Simulation summary

At the HSE06 on r²SCAN geometries level, an H atom (neighbours Ga at 1.58 Å (which has 3 O), In at 2.28 Å (5 O); nearest O at 2.66 and 2.66 Å) at an O vacancy holding two H (charge 0; as two H on metals; the missing O was bonded to 1 In and 2 Ga; nearest metals Ga at 1.6 Å, In at 2.2 Å, Ga at 2.5 Å, Zn at 2.9 Å and Ga at 3.6 Å) in amorphous InGaZnO4 of low density (5.53 g/cm³) (remark: such values missed their lab check, which had only other elements; a learned potential made the glass) shows a quadrupole coupling C_Q of ²H of 0.071 MHz and a field-gradient asymmetry η of 0.17.